First-principles data

Q: What does LAK give for ordered Ga0.5Al0.5Sb (R3m) (remark: doubtful: it includes the strain energy of another functional's geometry)?
A: The formation energy from the elements is -0.3 eV/atom.

Task: estimate the GGA-PBE result for Zn5MgS4Te2 (P3m1).
Answer: formation energy from the elements -0.7 eV/atom

Task: estimate the PW91 result for In2AlScO6 (R3).
Answer: formation energy from the elements -2.4 eV/atom

Task: estimate the GGA-PBEsol result for RuRe (P-3m1) (remark: doubtful: it includes the strain energy of another functional's geometry).
Answer: formation energy from the elements 0.0 eV/atom

Q: What does GGA-PBE give for zinc-blende copper(I) chloride?
A: The formation energy from the elements is -0.4 eV/atom.
Experiment gives it a formation enthalpy of -134.7 kJ/mol (zincblende, 298 K).

Task: estimate the PET-OMat-S (machine-learned potential) result for In7P5As2 (R3m).
Answer: formation energy from the elements -0.2 eV/atom

Q: What does GGA-PBE give for quartz (silica) (P3121)?
A: The formation energy from the elements is -2.8 eV/atom.
Experiment gives SiO2 (P3121) a formation enthalpy of -910.9 kJ/mol (low quartz (α-quartz), 298 K).

Q: What does optB88-vdW give for ordered Al0.75Ga0.25As (Cm) (remark: doubtful: it includes the strain energy of another functional's geometry)?
A: The formation energy from the elements is -0.5 eV/atom.

Task: estimate the RPBE result for Al3YN4 (I4/mmm) (remark: doubtful: it includes the strain energy of another functional's geometry).
Answer: formation energy from the elements -1.1 eV/atom

Task: estimate the GGA-PBEsol result for ordered Hf0.5Zr0.5As2 (Pmn21).
Answer: formation energy from the elements -0.9 eV/atom

Q: What does DFT-LDA give for a two-dimensional structure of PbC2O4 (lead oxalate) (P-1) (1L)?
A: The formation energy from the elements is -1.3 eV/atom.

Q: What does DFT-LDA give for a two-dimensional structure of CdCl2 (cadmium chloride) (P-4m2) (1L)?
A: The formation energy from the elements is -1.1 eV/atom.

Task: estimate the PET-OMat-S (machine-learned potential) result for LiCs2SbBr6 (Amm2).
Answer: formation energy from the elements -1.4 eV/atom

Task: estimate the GGA-PBEsol result for TiB (titanium monoboride) (Pnma).
Answer: formation energy from the elements -0.9 eV/atom
When it is measured, the formation enthalpy is -160.2 kJ/mol, or -0.8302 eV/atom (orthorhombic, 298 K).

Task: estimate the MS2 result for ZnRbBr3 (P63/mmc) (remark: doubtful: it includes the strain energy of another functional's geometry).
Answer: formation energy from the elements -1.3 eV/atom

Task: estimate the GGA-PBE result for CoRh (P-6m2).
Answer: formation energy from the elements 0.0 eV/atom

Task: estimate the r²SCAN result for Sn3Mg4SiN8 (P3m1).
Answer: formation energy from the elements -0.5 eV/atom

Task: estimate the PBE+D3(BJ) result for NbTa3N4Br4 (P3m1).
Answer: formation energy from the elements -0.5 eV/atom

Task: estimate the MACE-MPA-0 (machine-learned potential) result for ZnHgSSe (P3m1).
Answer: formation energy from the elements -0.4 eV/atom

Task: estimate the r2SCAN+rVV10 result for TiOBr (titanium oxybromide) (Pmmn) (remark: doubtful: it includes the strain energy of another functional's geometry).
Answer: formation energy from the elements -2.5 eV/atom

Task: estimate the PBE+D3 result for CdZn3Cl6Br2 (P3m1) (remark: doubtful: it includes the strain energy of another functional's geometry).
Answer: formation energy from the elements -1.1 eV/atom

Task: estimate the PET-OMat-S (machine-learned potential) result for IrCo3 (Pmm2).
Answer: formation energy from the elements 0.0 eV/atom

Q: What does PW91 give for CSi7 (Pm) (remark: doubtful: it includes the strain energy of another functional's geometry)?
A: The formation energy from the elements is 0.1 eV/atom.

Task: estimate the MACE-MPA-0 (machine-learned potential) result for InAl2Sc3N6 (C2/m).
Answer: formation energy from the elements -1.3 eV/atom